[HSE06 (partly with r²SCAN force constants) + T-matrix and Boltzmann transport] ZnInGaO4 (IGZO) [R3m, No. 160], gallium-site aluminum (Al_Ga), ordered structure, neutral defects at 1 × 10²⁰ cm⁻³, 300 K, RTA (remark: the same calculation in r2SCAN missed its lab check; the real, disordered material conducts heat much less well): phonon mean free path (MFP) at which cumulative κ reaches 50% of the total = 150 nm